3C-SiC in F-43m, Mn on Si's site, charge +1, 2 unpaired electrons / r2SCAN + T-matrix (remark: not checked against measurements; the defect's scattering is probably a little low; a weak resonance can come from the cell's size; leaves out scattering by the defect's spin or reorientation) / ν_res for phonon scattering: 6.6 THz